* 4H-SiC(0001) surface with 1 ML OH (one per outermost Si atom), ordered monolayer of the aminosilane C15H35NOSi (O-H* + R-SiMe2(NMe2) → O-SiMe2R* + HNMe2, R = 11-hydroxyundecyl), packing density 3.05 molecules/nm², 1 per supercell: rev-vdW-DF2 (remark: on the hexagonally stacked one of this polytype's two terraces) tail gauche bond count 0 per cell, average number of bonds between adsorbate and surface, N_b 1 per molecule, distance from the adsorbed molecule's Si to the surface O it is bonded to 1.68 Å
* titanium monocarbide (TiC) (space group #225), Bi incorporated on the Ti sublattice, rich limits from the elemental reference phases or the onset of spontaneous vacancy formation, neglecting secondary compound phases: RPBE on r2SCAN geometries (remark: not checked against measurements) Bi impurity formation energy in the Ti-rich limit, referenced to bulk Bi 8.08 eV, Bi impurity formation energy in the C-rich limit, referenced to bulk Bi 7.58 eV